{"compound": "YIr2GeP", "space_group": "I4mm", "method": "vdW-DF2", "calculated band gap [eV]": 0.00}
{"compound": "PbSrCu2Lu2S6", "space_group": "Amm2, orthorhombic", "method": "DFT (r2SCAN)", "electron effective mass [m_0]": 0.65}